DFT results

tricalcium uranate (space group R-3)
functional: r2SCAN meta-GGA
relative coherence contribution to the lattice thermal conductivity at room temperature (r2SCAN): 7 %
mean phonon Γ/ω (r2SCAN, 300 K): 1.6 %
r2SCAN Boltzmann-transport lattice thermal conductivity κl along the best-conducting direction at room temperature: 6.31 W/(m·K)
phonon mean free path at 50% cumulative lattice thermal conductivity at room temperature (BTE, r2SCAN): 55.1 nm
direction-averaged phonon thermal conductivity of the isotopically pure crystal at room temperature from the Boltzmann transport equation with r2SCAN: 6.23 W/(m·K)
4-phonon to total scattering rate ratio for heat-carrying modes (phonon BTE, r2SCAN, 300 K): 3 %

double perovskite La2MgPtO6
functional: r2SCAN meta-GGA
relative coherence contribution to the lattice thermal conductivity at room temperature (r2SCAN): 7 %
mean phonon Γ/ω (r2SCAN, 300 K): 2.2 %
r2SCAN Boltzmann-transport lattice thermal conductivity κl along the best-conducting direction at room temperature: 5.54 W/(m·K)
phonon mean free path at 50% cumulative lattice thermal conductivity at room temperature (BTE, r2SCAN): 57.5 nm
direction-averaged phonon thermal conductivity of the isotopically pure crystal at room temperature from the Boltzmann transport equation with r2SCAN: 5.04 W/(m·K)
4-phonon to total scattering rate ratio for heat-carrying modes (phonon BTE, r2SCAN, 300 K): 5 %

double perovskite Sr2YSbO6
functional: r2SCAN meta-GGA
relative coherence contribution to the lattice thermal conductivity at room temperature (r2SCAN): 12 %
max/min LTC anisotropy at room temperature (DFT-r2SCAN + BTE): 1.11
lowest principal lattice thermal conductivity at room temperature from the phonon Boltzmann equation with r2SCAN force constants: 3.26 W/(m·K)
mean phonon Γ/ω (r2SCAN, 300 K): 2.5 %
r2SCAN Boltzmann-transport lattice thermal conductivity κl along the best-conducting direction at room temperature: 3.60 W/(m·K)
phonon mean free path at 50% cumulative lattice thermal conductivity at room temperature (BTE, r2SCAN): 31.9 nm

Cs6WO6 (space group R-3)
functional: r2SCAN meta-GGA
relative coherence contribution to the lattice thermal conductivity at room temperature (r2SCAN): 14 %
mean phonon Γ/ω (r2SCAN, 300 K): 3.6 %
r2SCAN Boltzmann-transport lattice thermal conductivity κl along the best-conducting direction at room temperature: 1.38 W/(m·K)
phonon mean free path at 50% cumulative lattice thermal conductivity at room temperature (BTE, r2SCAN): 15.6 nm
direction-averaged phonon thermal conductivity of the isotopically pure crystal at room temperature from the Boltzmann transport equation with r2SCAN: 1.24 W/(m·K)
4-phonon to total scattering rate ratio for heat-carrying modes (phonon BTE, r2SCAN, 300 K): 8 %

CeTh2O6 (space group Immm)
functional: r2SCAN meta-GGA
relative coherence contribution to the lattice thermal conductivity at room temperature (r2SCAN): 7 %
max/min LTC anisotropy at room temperature (DFT-r2SCAN + BTE): 1.13
lowest principal lattice thermal conductivity at room temperature from the phonon Boltzmann equation with r2SCAN force constants: 9.12 W/(m·K)
mean phonon Γ/ω (r2SCAN, 300 K): 2.2 %
r2SCAN Boltzmann-transport lattice thermal conductivity κl along the best-conducting direction at room temperature: 10.29 W/(m·K)
phonon mean free path at 50% cumulative lattice thermal conductivity at room temperature (BTE, r2SCAN): 20.7 nm

La6UO12 (space group R-3)
functional: r2SCAN meta-GGA
relative coherence contribution to the lattice thermal conductivity at room temperature (r2SCAN): 9 %
mean phonon Γ/ω (r2SCAN, 300 K): 2.4 %
r2SCAN Boltzmann-transport lattice thermal conductivity κl along the best-conducting direction at room temperature: 5.00 W/(m·K)
phonon mean free path at 50% cumulative lattice thermal conductivity at room temperature (BTE, r2SCAN): 45.7 nm
direction-averaged phonon thermal conductivity of the isotopically pure crystal at room temperature from the Boltzmann transport equation with r2SCAN: 4.42 W/(m·K)
4-phonon to total scattering rate ratio for heat-carrying modes (phonon BTE, r2SCAN, 300 K): 5 %

CsZnSb2 (space group P21/c)
functional: r2SCAN meta-GGA
relative coherence contribution to the lattice thermal conductivity at room temperature (r2SCAN): 22 %
mean phonon Γ/ω (r2SCAN, 300 K): 3.5 %
r2SCAN Boltzmann-transport lattice thermal conductivity κl along the best-conducting direction at room temperature: 0.48 W/(m·K)
phonon mean free path at 50% cumulative lattice thermal conductivity at room temperature (BTE, r2SCAN): 5.5 nm
direction-averaged phonon thermal conductivity of the isotopically pure crystal at room temperature from the Boltzmann transport equation with r2SCAN: 0.39 W/(m·K)
4-phonon to total scattering rate ratio for heat-carrying modes (phonon BTE, r2SCAN, 300 K): 19 %